DFT results

compound	symmetry	method	result
K₃Na₆AsP₂	No. 71	r2SCAN meta-GGA	As–neighbour distance averaged over the 8 closest atoms 3.160 Å
MgThN2	Pmmn	DFT (PBEsol)	E_form -1.34 eV per atom